{"formula": "SrCaNb2N2O4", "sg": "I4mm", "xc": "HSE", "remark": "doubtful: the cell and its end members may not have kept one structure", "alloy formation enthalpy from the P4mm parent compounds SrNbNO₂ and CaNbNO₂ [meV per atom]": 1.407}